DFT results

Sm4(HO2)(SeO4)4(OH)3·4H2O (P1) / HSE06 (remark: 4f levels left out) / calculated least direct gap: 4.65 eV / calculated band gap with spin-orbit coupling: 4.57 eV